Relaxed structures from a DFT study of Nb on W's site beside C on Se's site in free-standing monolayer 2H-WSe2

They can include metastable forms and reference structures, such as a clean host or a free molecule. Learned potentials proposed many of the starting structures, and made any amorphous part.

A slab (CNbSe71W35, charge -1), relaxed in HSE06:
108
Lattice="19.7233 0 0 -9.8616 17.0809 0 0 0 19" pbc="T T F"
Se 0 1.945 7.707
Se 3.31 1.885 7.905
Se 16.413 1.885 7.904
Se 4.934 4.747 7.948
Se 14.789 4.747 7.948
Se -1.657 4.796 7.885
Se 1.657 4.796 7.885
Se -3.293 7.61 7.946
Se 0 7.629 7.924
Se 3.293 7.611 7.946
Se -8.162 16.089 7.883
Se -4.897 16.115 7.932
Se 4.897 16.115 7.932
Se 8.162 16.089 7.883
Se 6.586 1.896 7.953
Se 9.862 1.899 7.968
Se 13.138 1.896 7.953
Se 8.22 4.745 7.969
Se 11.504 4.745 7.969
Se 6.576 7.592 7.968
Se 9.862 7.59 7.975
Se 13.147 7.592 7.968
Se -4.929 10.436 7.964
Se 4.929 10.437 7.964
Se 8.217 10.434 7.969
Se 11.506 10.434 7.969
Se -1.644 10.45 7.955
Se 1.644 10.45 7.955
Se -6.559 13.266 7.952
Se -3.278 13.28 7.958
Se 0 13.286 7.961
Se 3.278 13.28 7.958
Se 6.559 13.266 7.952
Se 9.862 13.282 7.953
Se -1.633 16.129 7.958
Se 1.634 16.129 7.959
Nb 0 0.04 9.507
W -1.593 2.855 9.494
W 1.593 2.855 9.494
W 4.917 2.836 9.591
W 8.214 2.845 9.626
W 11.509 2.845 9.627
W 14.806 2.836 9.591
W -3.275 5.703 9.589
W 0 5.714 9.555
W 3.275 5.704 9.589
W 6.569 5.69 9.623
W 9.862 5.691 9.633
W 13.155 5.69 9.623
W -4.926 8.54 9.624
W -1.642 8.548 9.606
W 1.642 8.548 9.606
W 4.926 8.54 9.624
W 8.217 8.539 9.633
W 11.507 8.539 9.633
W -6.568 11.383 9.626
W -3.284 11.387 9.623
W 0 11.39 9.621
W 3.284 11.387 9.623
W 6.568 11.384 9.626
W 9.862 11.391 9.623
W -8.202 14.234 9.595
W -4.922 14.231 9.611
W -1.641 14.233 9.623
W 1.641 14.233 9.623
W 4.922 14.23 9.612
W 8.202 14.233 9.595
W -6.553 17.067 9.569
W -3.28 17.076 9.612
W 0 17.079 9.625
W 3.28 17.076 9.612
W 6.553 17.067 9.569
C 0 1.941 10.325
Se 3.205 1.891 11.201
Se 16.519 1.891 11.201
Se -1.604 4.707 11.21
Se 1.604 4.708 11.21
Se -8.212 16.165 11.235
Se 8.212 16.165 11.235
Se 6.55 1.895 11.272
Se 9.862 1.897 11.287
Se 13.173 1.895 11.272
Se 4.901 4.731 11.259
Se 8.209 4.741 11.288
Se 11.514 4.741 11.288
Se 14.822 4.731 11.259
Se -3.272 7.581 11.271
Se 0 7.579 11.253
Se 3.273 7.581 11.271
Se 6.566 7.586 11.287
Se 9.862 7.59 11.293
Se 13.157 7.586 11.287
Se -4.926 10.436 11.287
Se -1.641 10.434 11.28
Se 1.641 10.434 11.28
Se 4.926 10.437 11.287
Se 8.218 10.445 11.288
Se 11.505 10.445 11.288
Se -6.573 13.294 11.274
Se -3.288 13.287 11.282
Se 0 13.284 11.285
Se 3.288 13.287 11.282
Se 6.573 13.294 11.274
Se 9.862 13.312 11.26
Se -4.935 16.137 11.262
Se -1.646 16.132 11.283
Se 1.646 16.132 11.283
Se 4.935 16.137 11.262

A slab (CNbSe71W35, charge -2, net moment 1 μB), relaxed in r2SCAN+rVV10:
108
Lattice="19.7951 0 0 -9.8975 17.143 0 0 0 19" pbc="T T F"
Se 0 1.95 7.681
Se 3.303 1.902 7.933
Se 16.492 1.902 7.932
Se -1.659 4.795 7.917
Se 1.66 4.795 7.917
Se -8.207 16.155 7.904
Se 8.207 16.155 7.904
Se 6.602 1.902 7.973
Se 9.898 1.905 7.989
Se 13.193 1.902 7.973
Se 4.951 4.764 7.969
Se 8.249 4.76 7.99
Se 11.546 4.76 7.99
Se 14.844 4.765 7.968
Se -3.3 7.632 7.969
Se 0 7.644 7.951
Se 3.301 7.632 7.969
Se 6.598 7.62 7.99
Se 9.898 7.618 7.995
Se 13.197 7.62 7.989
Se -4.946 10.475 7.986
Se -1.649 10.485 7.98
Se 1.649 10.485 7.98
Se 4.946 10.475 7.987
Se 8.246 10.474 7.99
Se 11.549 10.474 7.99
Se -6.586 13.321 7.973
Se -3.293 13.33 7.981
Se 0 13.335 7.984
Se 3.293 13.33 7.981
Se 6.587 13.321 7.972
Se 9.898 13.329 7.972
Se -4.927 16.181 7.955
Se -1.643 16.188 7.982
Se 1.643 16.188 7.981
Se 4.927 16.18 7.954
Nb 0 0.093 9.533
W -1.549 2.837 9.533
W 1.549 2.837 9.534
W 4.937 2.854 9.618
W 8.242 2.852 9.65
W 11.554 2.852 9.65
W 14.858 2.853 9.617
W -3.293 5.721 9.617
W 0 5.726 9.587
W 3.294 5.721 9.617
W 6.592 5.711 9.647
W 13.203 5.711 9.646
W -4.941 8.57 9.649
W -1.646 8.575 9.634
W 1.646 8.574 9.634
W 4.941 8.571 9.649
W -6.591 11.429 9.649
W -3.296 11.429 9.649
W 0 11.431 9.647
W 3.296 11.429 9.649
W 6.592 11.429 9.649
W 9.898 11.432 9.646
W -8.239 14.284 9.62
W -4.943 14.287 9.637
W -1.647 14.285 9.648
W 1.648 14.285 9.648
W 4.943 14.287 9.636
W 8.239 14.283 9.619
W -6.59 17.131 9.595
W -3.298 17.139 9.637
W 0 17.14 9.65
W 3.298 17.139 9.637
W 6.591 17.131 9.594
W 9.898 5.711 9.656
W 8.245 8.571 9.656
W 11.55 8.571 9.656
C 0 1.961 10.489
Se 3.205 1.909 11.232
Se 16.59 1.908 11.232
Se -1.613 4.71 11.245
Se 1.614 4.711 11.245
Se 6.57 1.902 11.301
Se 9.898 1.903 11.313
Se 13.225 1.902 11.3
Se 4.922 4.749 11.29
Se 14.873 4.749 11.289
Se 8.239 4.757 11.314
Se 11.556 4.757 11.314
Se -3.283 7.605 11.302
Se 0 7.598 11.286
Se 3.284 7.605 11.302
Se 6.589 7.614 11.314
Se 9.898 7.618 11.319
Se 13.206 7.614 11.314
Se -4.944 10.475 11.314
Se -1.647 10.471 11.309
Se 1.647 10.471 11.309
Se 4.944 10.476 11.314
Se 8.247 10.484 11.314
Se 11.548 10.484 11.314
Se -6.601 13.347 11.302
Se -3.302 13.338 11.31
Se 0 13.333 11.313
Se 3.302 13.338 11.31
Se 6.601 13.347 11.302
Se 9.898 13.358 11.289
Se -8.258 16.229 11.269
Se -4.964 16.202 11.291
Se -1.655 16.192 11.31
Se 1.655 16.192 11.31
Se 4.965 16.202 11.29
Se 8.259 16.229 11.269

A slab (CNbSe71W35, charge -2, net moment 1 μB), relaxed in HSE06:
108
Lattice="19.7233 0 0 -9.8616 17.0809 0 0 0 19" pbc="T T F"
Se -0.001 1.941 7.689
Se 3.293 1.894 7.929
Se 16.43 1.894 7.93
Se -1.653 4.777 7.914
Se 1.653 4.777 7.914
Se 0 7.617 7.948
Se -8.18 16.097 7.903
Se 8.178 16.097 7.904
Se 6.579 1.895 7.971
Se 9.862 1.898 7.988
Se 13.145 1.896 7.972
Se 4.935 4.747 7.966
Se 8.219 4.744 7.989
Se 11.504 4.744 7.989
Se 14.789 4.748 7.967
Se -3.289 7.604 7.968
Se 3.289 7.604 7.967
Se 6.575 7.593 7.988
Se 9.862 7.591 7.995
Se 13.149 7.593 7.989
Se -4.928 10.437 7.985
Se -1.643 10.447 7.978
Se 1.644 10.447 7.978
Se 4.929 10.437 7.985
Se 8.216 10.436 7.989
Se 11.507 10.436 7.989
Se -6.564 13.273 7.972
Se -3.281 13.282 7.98
Se 0 13.286 7.983
Se 3.282 13.282 7.98
Se 6.564 13.273 7.972
Se 9.861 13.28 7.971
Se -4.91 16.121 7.953
Se -1.637 16.129 7.98
Se 1.638 16.129 7.981
Se 4.909 16.122 7.954
Nb -0.001 0.091 9.528
W -1.549 2.828 9.526
W 1.547 2.826 9.526
W 4.92 2.843 9.611
W 8.212 2.842 9.644
W 11.511 2.843 9.645
W 14.804 2.845 9.613
W -3.281 5.698 9.612
W 0 5.705 9.581
W 3.283 5.698 9.611
W 6.568 5.69 9.641
W 13.155 5.691 9.642
W -4.923 8.539 9.644
W -1.64 8.544 9.629
W 1.641 8.543 9.628
W 4.923 8.539 9.643
W -6.568 11.387 9.645
W -3.284 11.387 9.644
W 0 11.389 9.642
W 3.285 11.387 9.644
W 6.568 11.388 9.645
W 9.862 11.391 9.642
W -8.211 14.231 9.615
W -4.925 14.235 9.632
W -1.642 14.233 9.643
W 1.642 14.233 9.643
W 4.926 14.235 9.632
W 8.211 14.232 9.615
W -6.567 17.068 9.588
W -3.286 17.077 9.631
W 0 17.079 9.645
W 3.286 17.077 9.632
W 6.566 17.07 9.589
W 9.862 5.691 9.652
W 8.216 8.54 9.651
W 11.508 8.54 9.652
C -0.001 1.95 10.483
Se 3.194 1.9 11.222
Se 16.529 1.901 11.224
Se -1.607 4.693 11.235
Se 1.608 4.693 11.234
Se 6.546 1.895 11.291
Se 9.862 1.897 11.304
Se 13.178 1.896 11.292
Se 4.905 4.73 11.28
Se 8.209 4.74 11.305
Se 11.514 4.74 11.306
Se 14.819 4.732 11.282
Se -3.271 7.576 11.292
Se 0.001 7.57 11.276
Se 3.272 7.576 11.292
Se 6.565 7.586 11.305
Se 9.862 7.591 11.311
Se 13.158 7.587 11.306
Se -4.926 10.437 11.306
Se -1.641 10.432 11.3
Se 1.641 10.432 11.3
Se 4.927 10.437 11.306
Se 8.217 10.446 11.306
Se 11.506 10.446 11.306
Se -6.579 13.3 11.293
Se -3.291 13.289 11.301
Se 0 13.285 11.305
Se 3.291 13.289 11.301
Se 6.579 13.3 11.294
Se 9.862 13.31 11.281
Se -4.948 16.143 11.281
Se -1.649 16.134 11.301
Se 1.649 16.134 11.302
Se 4.947 16.143 11.282
Se -8.23 16.172 11.259
Se 8.229 16.172 11.26

A slab (CNbSe71W35, charge +1), relaxed in HSE06:
108
Lattice="19.7233 0 0 -9.8616 17.0809 0 0 0 19" pbc="T T F"
Se -0.006 1.918 7.764
Se 3.378 1.873 7.794
Se 16.345 1.88 7.791
Se 1.666 4.78 7.832
Se -8.179 16.099 7.845
Se 8.171 16.088 7.825
Se 6.611 1.896 7.877
Se 9.862 1.898 7.888
Se 13.113 1.898 7.878
Se -1.667 4.765 7.851
Se 4.96 4.757 7.873
Se 8.23 4.755 7.893
Se 11.496 4.756 7.895
Se 14.766 4.758 7.88
Se -3.3 7.599 7.895
Se -0.002 7.612 7.874
Se 3.301 7.603 7.89
Se 6.584 7.606 7.9
Se 9.864 7.604 7.905
Se 13.142 7.605 7.905
Se -4.931 10.436 7.904
Se -1.646 10.432 7.902
Se 1.644 10.434 7.898
Se 4.931 10.437 7.899
Se 8.222 10.444 7.908
Se 11.504 10.445 7.911
Se -6.565 13.268 7.898
Se -3.28 13.271 7.898
Se -0.001 13.272 7.894
Se 3.278 13.271 7.893
Se 6.564 13.265 7.894
Se 9.862 13.292 7.904
Se -4.894 16.107 7.874
Se -1.63 16.119 7.885
Se 1.629 16.12 7.883
Se 4.896 16.111 7.874
W 1.752 2.849 9.44
W 3.329 0.025 9.508
W 16.406 0.032 9.504
W 14.773 2.85 9.525
W 17.97 2.817 9.452
W 4.951 2.852 9.52
W 0.005 5.708 9.521
W 3.3 5.689 9.533
W 16.423 5.688 9.542
W 4.922 14.224 9.55
W 8.197 14.238 9.55
W -3.27 17.076 9.542
W 3.267 17.076 9.54
Nb 9.83 17.056 9.481
W 8.228 2.851 9.551
W 11.495 2.852 9.553
W 6.582 5.7 9.553
W 9.862 5.704 9.563
W 13.142 5.699 9.558
W -4.931 8.542 9.568
W -1.643 8.526 9.557
W 1.642 8.527 9.554
W 4.933 8.543 9.563
W 8.222 8.547 9.57
W 11.503 8.547 9.572
W -6.568 11.384 9.572
W -3.286 11.378 9.567
W 0 11.379 9.562
W 3.286 11.379 9.562
W 6.569 11.382 9.567
W 9.862 11.4 9.571
W -8.199 14.24 9.553
W -4.924 14.226 9.555
W -1.638 14.227 9.557
W 1.638 14.227 9.555
W 0 17.079 9.552
C 0.019 2.137 10.016
Se 3.287 1.896 11.182
Se 6.578 1.898 11.201
Se 9.861 1.897 11.217
Se 13.142 1.895 11.202
Se 16.431 1.889 11.192
Se -1.627 4.689 11.161
Se 1.633 4.699 11.164
Se 4.938 4.737 11.201
Se 8.22 4.746 11.22
Se 11.502 4.746 11.223
Se 14.785 4.735 11.207
Se -3.286 7.572 11.221
Se 0.002 7.573 11.215
Se 3.288 7.573 11.214
Se 6.576 7.592 11.225
Se 9.861 7.596 11.234
Se 13.148 7.592 11.229
Se -4.926 10.435 11.236
Se -1.641 10.424 11.224
Se 1.643 10.424 11.222
Se 4.926 10.435 11.231
Se 8.218 10.447 11.233
Se 11.504 10.448 11.235
Se -6.567 13.29 11.224
Se -3.282 13.283 11.223
Se 0.001 13.279 11.223
Se 3.282 13.283 11.219
Se 6.563 13.288 11.219
Se 9.86 13.314 11.216
Se -4.921 16.14 11.197
Se -1.64 16.13 11.216
Se 1.64 16.129 11.215
Se 4.925 16.141 11.189
Se -8.197 16.179 11.174
Se 8.182 16.169 11.19

A slab (CNbSe71W35, net moment 1 μB), relaxed in HSE06:
108
Lattice="19.7233 0 0 -9.8616 17.0809 0 0 0 19" pbc="T T F"
Se 0 1.934 7.734
Se 3.342 1.881 7.855
Se 6.597 1.897 7.918
Se 9.862 1.9 7.931
Se 13.126 1.897 7.918
Se 16.382 1.881 7.854
Se -1.66 4.786 7.873
Se 1.661 4.787 7.872
Se 4.943 4.753 7.916
Se 8.223 4.751 7.935
Se 11.5 4.751 7.935
Se 14.781 4.753 7.917
Se -3.296 7.607 7.924
Se 0 7.626 7.901
Se 3.296 7.607 7.924
Se 6.579 7.598 7.939
Se 9.862 7.597 7.943
Se 13.145 7.598 7.939
Se -4.93 10.437 7.936
Se -1.645 10.444 7.931
Se 1.645 10.444 7.93
Se 4.93 10.437 7.935
Se 8.219 10.438 7.941
Se 11.505 10.438 7.941
Se -6.561 13.265 7.924
Se -3.278 13.276 7.93
Se 0 13.281 7.93
Se 3.278 13.276 7.929
Se 6.561 13.265 7.924
Se 9.862 13.285 7.928
Se -8.164 16.089 7.857
Se -4.893 16.112 7.904
Se -1.631 16.125 7.925
Se 1.631 16.125 7.924
Se 4.894 16.112 7.903
Se 8.164 16.089 7.856
Nb -0.001 0.004 9.484
W 3.32 0.005 9.538
W 16.404 0.005 9.538
W 1.663 2.844 9.478
W 18.06 2.843 9.478
W 0 5.721 9.544
W 9.862 0 9.592
W 4.933 2.843 9.56
W 8.221 2.849 9.592
W 11.503 2.849 9.592
W 14.79 2.843 9.56
W -3.283 5.698 9.568
W 3.284 5.698 9.568
W 6.574 5.695 9.592
W 9.862 5.697 9.602
W 13.15 5.695 9.593
W -4.929 8.542 9.598
W -1.642 8.541 9.584
W 1.642 8.541 9.584
W 4.929 8.542 9.598
W 8.218 8.543 9.604
W 11.505 8.543 9.605
W -6.568 11.384 9.599
W -3.285 11.384 9.597
W 0 11.387 9.594
W 3.285 11.384 9.596
W 6.568 11.384 9.599
W 9.862 11.395 9.598
W -8.2 14.235 9.571
W -4.923 14.229 9.584
W -1.64 14.231 9.592
W 1.64 14.231 9.592
W 4.923 14.229 9.583
W 8.2 14.235 9.571
W -3.274 17.076 9.579
W 3.274 17.077 9.579
C 0.001 2.03 10.202
Se 3.249 1.892 11.196
Se 6.564 1.896 11.239
Se 13.159 1.896 11.239
Se 16.475 1.892 11.196
Se -1.613 4.704 11.19
Se 1.614 4.705 11.191
Se 4.917 4.733 11.235
Se 14.806 4.733 11.235
Se -3.279 7.58 11.248
Se 0 7.584 11.24
Se 3.279 7.58 11.247
Se -6.571 13.293 11.249
Se 6.571 13.293 11.249
Se 9.861 13.314 11.237
Se -4.928 16.139 11.231
Se 4.929 16.139 11.23
Se -8.202 16.17 11.205
Se 8.202 16.17 11.206
Se 9.862 1.898 11.255
Se 8.214 4.744 11.258
Se 11.509 4.744 11.258
Se 6.571 7.589 11.26
Se 9.862 7.594 11.266
Se 13.153 7.589 11.261
Se -4.926 10.437 11.263
Se -1.642 10.433 11.255
Se 1.642 10.433 11.254
Se 4.927 10.437 11.263
Se 8.219 10.447 11.262
Se 11.505 10.447 11.262
Se -3.286 13.287 11.254
Se 0 13.283 11.257
Se 3.286 13.287 11.253
Se -1.643 16.132 11.252
Se 1.643 16.132 11.252

A slab (CNbSe71W35, charge -1), relaxed in HSE06:
108
Lattice="19.7233 0 0 -9.8616 17.0809 0 0 0 19" pbc="T T F"
Se 0 1.946 7.706
Se 3.31 1.885 7.904
Se 16.413 1.885 7.905
Se 4.934 4.747 7.948
Se 14.789 4.747 7.949
Se -1.657 4.796 7.885
Se 1.657 4.797 7.885
Se -3.294 7.611 7.946
Se 0 7.629 7.924
Se 3.293 7.611 7.946
Se -8.162 16.089 7.883
Se -4.897 16.115 7.932
Se 4.897 16.115 7.932
Se 8.162 16.089 7.883
Se 6.586 1.896 7.953
Se 9.862 1.899 7.968
Se 13.137 1.896 7.953
Se 8.22 4.745 7.97
Se 11.503 4.745 7.97
Se 6.576 7.592 7.969
Se 9.862 7.59 7.975
Se 13.147 7.592 7.969
Se -4.929 10.437 7.964
Se 4.929 10.437 7.965
Se 8.217 10.435 7.969
Se 11.506 10.435 7.969
Se -1.644 10.45 7.955
Se 1.644 10.45 7.955
Se -6.56 13.266 7.952
Se -3.278 13.28 7.958
Se 0 13.287 7.961
Se 3.278 13.28 7.958
Se 6.559 13.266 7.952
Se 9.861 13.282 7.954
Se -1.634 16.129 7.959
Se 1.633 16.129 7.959
Nb 0 0.041 9.507
W -1.594 2.855 9.494
W 1.593 2.855 9.494
W 9.862 -0.002 9.626
W 4.917 2.836 9.591
W 8.214 2.845 9.627
W 11.509 2.845 9.627
W 14.806 2.836 9.591
W -3.275 5.704 9.589
W 0 5.714 9.555
W 3.275 5.704 9.589
W 6.569 5.69 9.623
W 9.862 5.691 9.634
W 13.154 5.69 9.623
W -4.926 8.54 9.624
W -1.643 8.548 9.607
W 1.642 8.548 9.607
W 4.926 8.54 9.624
W 8.216 8.54 9.633
W 11.507 8.54 9.633
W -6.568 11.384 9.626
W -3.284 11.387 9.623
W 0 11.39 9.621
W 3.284 11.387 9.624
W 6.568 11.384 9.626
W 9.862 11.391 9.624
W -8.202 14.234 9.595
W -4.922 14.231 9.612
W -1.641 14.233 9.623
W 1.641 14.233 9.623
W 4.922 14.231 9.612
W 8.202 14.234 9.595
W -6.553 17.067 9.569
W -3.28 17.077 9.612
W 3.28 17.077 9.612
W 6.553 17.067 9.569
C 0 1.942 10.326
Se 3.204 1.891 11.201
Se 16.519 1.891 11.202
Se -1.604 4.708 11.21
Se 1.604 4.708 11.21
Se -8.212 16.166 11.235
Se 8.211 16.166 11.235
Se 6.55 1.895 11.272
Se 9.862 1.897 11.287
Se 13.173 1.895 11.272
Se 4.901 4.731 11.259
Se 8.209 4.741 11.289
Se 11.514 4.741 11.289
Se 14.822 4.731 11.26
Se -3.273 7.582 11.271
Se 0 7.579 11.254
Se 3.272 7.582 11.271
Se 6.566 7.586 11.288
Se 9.862 7.591 11.294
Se 13.157 7.586 11.288
Se -4.926 10.437 11.287
Se -1.641 10.434 11.28
Se 1.64 10.434 11.28
Se 4.926 10.437 11.287
Se 8.218 10.445 11.288
Se 11.505 10.445 11.288
Se -6.574 13.294 11.274
Se -3.288 13.287 11.282
Se 0 13.284 11.285
Se 3.287 13.287 11.282
Se 6.573 13.294 11.274
Se 9.862 13.313 11.261
Se -4.935 16.137 11.262
Se -1.646 16.132 11.283
Se 1.646 16.132 11.283
Se 4.934 16.137 11.263

A slab (CNbSe71W35, charge -2, net moment 1 μB), relaxed in HSE06:
108
Lattice="19.7233 0 0 -9.8616 17.0809 0 0 0 19" pbc="T T F"
Se 0 1.942 7.691
Se 3.293 1.895 7.93
Se 16.43 1.894 7.93
Se -1.653 4.777 7.916
Se 1.653 4.777 7.916
Se -8.179 16.097 7.902
Se 8.179 16.097 7.902
Se 6.579 1.895 7.971
Se 9.862 1.897 7.988
Se 13.145 1.895 7.972
Se 4.934 4.747 7.967
Se 8.219 4.743 7.988
Se 11.504 4.743 7.988
Se 14.789 4.747 7.967
Se -3.289 7.603 7.968
Se 0 7.616 7.95
Se 3.289 7.604 7.968
Se 6.574 7.592 7.988
Se 9.862 7.59 7.993
Se 13.149 7.592 7.988
Se -4.928 10.437 7.985
Se -1.643 10.446 7.978
Se 1.643 10.446 7.978
Se 4.928 10.437 7.985
Se 8.216 10.435 7.987
Se 11.507 10.435 7.987
Se -6.564 13.273 7.97
Se -3.281 13.282 7.979
Se 0 13.286 7.982
Se 3.281 13.282 7.979
Se 6.564 13.273 7.97
Se 9.862 13.279 7.969
Se -4.91 16.122 7.953
Se -1.637 16.129 7.98
Se 1.637 16.129 7.98
Se 4.91 16.122 7.953
Nb 0 0.091 9.526
W -1.548 2.827 9.528
W 1.548 2.827 9.528
W 4.92 2.844 9.612
W 8.212 2.842 9.645
W 11.511 2.842 9.645
W 14.804 2.844 9.613
W -3.282 5.698 9.613
W 0 5.705 9.583
W 3.282 5.698 9.613
W 6.569 5.69 9.641
W 13.154 5.69 9.641
W -4.923 8.539 9.644
W -1.64 8.543 9.63
W 1.64 8.543 9.63
W 4.924 8.539 9.644
W -6.568 11.387 9.643
W -3.284 11.387 9.643
W 0 11.389 9.642
W 3.284 11.387 9.643
W 6.568 11.387 9.643
W 9.862 11.389 9.64
W -8.211 14.231 9.614
W -4.926 14.235 9.631
W -1.642 14.233 9.643
W 1.642 14.233 9.643
W 4.926 14.235 9.631
W 8.211 14.231 9.614
W -6.567 17.069 9.588
W -3.286 17.077 9.631
W 0 17.078 9.644
W 3.286 17.077 9.631
W 6.567 17.069 9.589
W 9.862 5.69 9.651
W 8.216 8.54 9.65
W 11.508 8.54 9.65
C 0 1.95 10.483
Se 3.195 1.901 11.223
Se 16.529 1.9 11.224
Se -1.607 4.692 11.237
Se 1.608 4.693 11.237
Se 6.546 1.895 11.292
Se 9.862 1.896 11.304
Se 13.177 1.895 11.292
Se 4.905 4.731 11.282
Se 8.21 4.739 11.305
Se 11.514 4.739 11.306
Se 14.818 4.731 11.282
Se -3.272 7.576 11.293
Se 0 7.569 11.278
Se 3.272 7.576 11.293
Se 6.566 7.586 11.305
Se 9.862 7.59 11.309
Se 13.158 7.586 11.305
Se -4.927 10.437 11.304
Se -1.641 10.432 11.3
Se 1.641 10.432 11.3
Se 4.927 10.437 11.305
Se 8.217 10.445 11.305
Se 11.506 10.445 11.305
Se -6.579 13.299 11.292
Se -3.291 13.289 11.3
Se 0 13.285 11.304
Se 3.291 13.289 11.301
Se 6.579 13.299 11.292
Se 9.862 13.308 11.28
Se -4.948 16.143 11.281
Se -1.65 16.133 11.301
Se 1.65 16.133 11.301
Se 4.948 16.143 11.281
Se -8.231 16.171 11.258
Se 8.231 16.171 11.258

A slab (CNbSe71W35, charge +1), relaxed in rev-vdW-DF2:
108
Lattice="19.8263 0 0 -9.9132 17.1701 0 0 0 19" pbc="T T F"
Se -0.011 1.936 7.705
Se 3.356 1.88 7.842
Se 16.461 1.897 7.822
Se 8.211 16.168 7.822
Se 6.631 1.906 7.898
Se 9.914 1.911 7.905
Se 13.194 1.912 7.9
Se -1.668 4.781 7.889
Se 1.661 4.816 7.852
Se 4.971 4.779 7.891
Se 8.269 4.777 7.912
Se 11.56 4.78 7.913
Se 14.857 4.782 7.902
Se -3.313 7.639 7.916
Se 3.313 7.647 7.906
Se 6.615 7.642 7.914
Se 9.917 7.64 7.92
Se 13.215 7.64 7.925
Se -0.005 7.661 7.888
Se -4.955 10.49 7.92
Se -1.656 10.492 7.918
Se 1.65 10.496 7.912
Se 4.956 10.492 7.911
Se 8.265 10.492 7.921
Se 11.567 10.495 7.927
Se -6.601 13.338 7.917
Se -3.301 13.343 7.917
Se -0.002 13.348 7.909
Se 3.295 13.344 7.905
Se 6.599 13.334 7.907
Se 9.914 13.353 7.914
Se -8.231 16.19 7.872
Se -4.921 16.191 7.885
Se -1.642 16.207 7.905
Se 1.638 16.209 7.898
Se 4.928 16.201 7.889
W 16.514 0.027 9.535
Nb 19.752 0.009 9.505
W 18.133 2.8 9.501
W 1.68 2.873 9.487
W 9.914 0.002 9.588
W 4.958 2.865 9.559
W 8.266 2.863 9.588
W 11.558 2.868 9.59
W 14.87 2.864 9.565
W -3.305 5.721 9.584
W 3.303 5.721 9.568
W 6.609 5.728 9.588
W 9.913 5.732 9.6
W 13.215 5.725 9.597
W 0.008 5.752 9.559
W -4.955 8.59 9.607
W -1.651 8.577 9.595
W 1.649 8.582 9.588
W 4.957 8.59 9.596
W 8.265 8.586 9.604
W 11.563 8.588 9.609
W -6.599 11.441 9.608
W -3.305 11.441 9.604
W -0.001 11.446 9.597
W 3.304 11.442 9.595
W 6.603 11.439 9.598
W 9.911 11.454 9.603
W -8.25 14.316 9.586
W -4.953 14.307 9.593
W -1.648 14.303 9.594
W 1.648 14.305 9.589
W 4.947 14.299 9.581
W 8.249 14.312 9.577
W -6.565 17.168 9.55
W -3.296 17.164 9.581
W 3.287 17.166 9.575
C 0.044 2.079 10.216
Se 3.274 1.905 11.223
Se 16.541 1.895 11.243
Se -1.621 4.711 11.212
Se 1.631 4.739 11.225
Se 4.961 16.228 11.239
Se -8.261 16.268 11.216
Se 6.6 1.909 11.257
Se 9.912 1.908 11.275
Se 13.22 1.905 11.255
Se 4.951 4.762 11.256
Se 8.258 4.769 11.274
Se 11.564 4.77 11.28
Se 14.873 4.758 11.267
Se -3.299 7.617 11.28
Se 0.002 7.626 11.274
Se 3.301 7.619 11.266
Se 6.606 7.63 11.279
Se 9.912 7.634 11.291
Se 13.219 7.63 11.286
Se -4.951 10.491 11.295
Se -1.649 10.486 11.28
Se 1.652 10.488 11.276
Se 4.952 10.491 11.283
Se 8.259 10.497 11.285
Se 11.564 10.5 11.288
Se -6.607 13.361 11.278
Se -3.302 13.356 11.279
Se 0.003 13.354 11.279
Se 3.301 13.356 11.272
Se 6.6 13.359 11.265
Se 9.908 13.377 11.268
Se -4.947 16.222 11.266
Se -1.649 16.217 11.271
Se 1.651 16.215 11.27
Se 8.227 16.248 11.252
